* second intermediate in the aqueous cleavage of the Nb-N bond of NbO(OH)2-NHNbO(OH)2 (a cluster model of the oxidised surface of a nitride of Nb) by H3PO4, 3 further explicit waters, etchant at 1 mol/L, a path on which the metal first binds the new group; at this point: with the bond whole and a new group other than water on the metal: ωB97M-V/SMD//B3LYP-D4 Nb-N Wiberg bond order (bond to the leaving group) 0.53